Simulation summary

Crystal  System  Theory  Remark  Result
polar orthorhombic (Pca21) ZrO2 with Ce on 12.5% of the cation sites  (001) film at 0% biaxial strain, one quasi-random Zr28Ce4O64 cell, lowest unconstrained path found for polarization reversal in 32 formula units  HSE06 on r²SCAN+rVV10 geometries  -  calculated band gap Eg (at the transition state) 4.0 eV
AbC/BcA-stacked SnSSe over SnSe₂ (S, Sn and Se planes from the bottom up)  registry given bottom first, anions in caps, strained to a shared lattice constant a  rev-vdW-DF2  not checked against measurements  calculated band gap Eg 0.3 eV
polar Pca2₁ ZrO₂ containing Al on 12.5% of cation sites together with compensating O-site vacancies on 3.12% of O sites  coherent with the (001) plane of the polar phase at 0% biaxial strain, in its own most stable orientation, one SQS supercell (Zr₂₈Al₄O₆₂)  GGA-PBEsol  not checked against measurements; the best-oriented polar phase is strongly distorted  calculated band gap Eg (counting any defect levels) 3.8 eV
perovskite-type BaZrO₃ co-doped on the Zr sublattice with 1 Al and 1 Ta per 8 formula units  lowest-energy configuration found, relaxed to zero stress, space group P4/m  LDA  not checked against measurements; its symmetry isn't settled  calculated band gap Eg 2.8 eV
GaN in the layered hexagonal phase constrained to stay flat, with As replacing 2.08% of the anions  relaxed lattice, Ga₄₈N₄₇As simulation cell  GGA-PBEsol  the same calculation in HSE06 missed its lab check  calculated band gap Eg (counting any defect levels) 1.2 eV
perovskite SrZrO3 with 1 Al for Zr and 1 Ta for Zr in 8 formula units  lowest arrangement found, stress-free, space group P-1  r²SCAN+rVV10  not checked against measurements  calculated band gap Eg 3.7 eV
HfO₂ + 6.25 at.% Pr (cation basis), orthorhombic Pbca, antipolar, with 1.56% of O sites empty to balance the dopant charge  zero external stress, random alloy modelled by one Hf₃₀Pr₂O₆₃ SQS  HSE06 on r²SCAN+rVV10 geometries  not checked against measurements; 4f levels left out  calculated band gap Eg (counting any defect levels) 5.7 eV
bilayer of α-In2Se3-type In2Te3 (fourfold side up) on α-In2Se3-type In2Te3 (fourfold side down) in AbBcA CaBbC stacking  anion positions in capital letters, lowest atomic plane first  HSE06 on r²SCAN+rVV10 geometries  not checked against measurements; a layer's own planes slip at some shifts, so it may keep its form only by symmetry  calculated band gap Eg 1.1 eV
GaN in the flat-layer P6_3/mmc-type hexagonal structure (planarity imposed), with Be on 25% and Hf on 25% of cation sites  zero external stress, random alloy modelled by one Ga₂₄Be₁₂Hf₁₂N₄₈ SQS  HSE06 on r²SCAN+rVV10 geometries  this method missed its lab check  calculated band gap Eg (counting any defect levels) 2.2 eV
vacancy-compensated Mg-doped HfO₂ (monoclinic, P21/c) with 6.25% Mg on cation sites and 3.12% vacancies on O sites  coherent with the (111) plane of the polar phase at -2% biaxial strain, in its own most stable orientation, one SQS supercell (Hf₃₀Mg₂O₆₂)  HSE06 on r²SCAN+rVV10 geometries  not checked against measurements; the monoclinic phase is strongly distorted  calculated band gap Eg (counting any defect levels) 5.6 eV
rock-salt CaO with 2 Be for Ca in 16 formula units  one quasi-random cell, stress-free, space group P-1  DD-PBE0 on r²SCAN+rVV10 geometries  not checked against measurements  calculated band gap Eg 6.7 eV